titanium mononitride, uniaxially strained by +1% along [111] by PET-OMAD-S (machine-learned potential) -> lowest optical phonon at the zone centre (negative if imaginary) 529.3 cm⁻¹
Li2TiWO6 (R3) by PW91 -> lowest optical phonon at the zone centre (negative if imaginary) 176.6 cm⁻¹
NiAs-type manganese antimonide (P63/mmc) by DFT-PBE -> lowest optical phonon at the zone centre (negative if imaginary) 113.6 cm⁻¹
Pb2HfNbO6 (P4mm) by SevenNet-l3i5 (machine-learned potential) -> lowest optical phonon at the zone centre (negative if imaginary) -62.29 cm⁻¹
tantalum diselenide, atomically thin sheet, uniaxially strained by +1.5% along a shortest lattice vector by DFT-PBEsol -> lowest optical phonon at the zone centre (negative if imaginary) 133.9 cm⁻¹
GeTiO3 (Pm-3m) by DFT-PBEsol -> lowest optical phonon at the zone centre (negative if imaginary) -239.6 cm⁻¹, mean electronic relative permittivity 9.740, long-wavelength refractive index (mean over directions) 3.121, birefringence (extraordinary less ordinary index) 0.000
ordered Ge0.5Sn0.5S2, atomically thin sheet, in the GeSnSe4 lattice by PBE+D3(BJ) -> lowest optical phonon at the zone centre (negative if imaginary) 83.61 cm⁻¹
θ-tantalum mononitride (P-6m2) by DFT-PBEsol -> lowest optical phonon at the zone centre (negative if imaginary) 532.1 cm⁻¹
calcium nitride hydride (P-3m1), [11-20]–[1-100] shear strain: +3% by DFT-PBE (remark: doubtful) -> lowest optical phonon at the zone centre (negative if imaginary) 140.8 cm⁻¹
Ga7BN8 (Pm) by DFT-r2SCAN -> lowest optical phonon at the zone centre (negative if imaginary) 146.7 cm⁻¹
NiWF6 (R-3) by DFT-PBE (remark: doubtful) -> lowest optical phonon at the zone centre (negative if imaginary) 122.4 cm⁻¹
AlGaSb2 (P-4m2) by DFT (LDA) -> lowest optical phonon at the zone centre (negative if imaginary) 58.04 cm⁻¹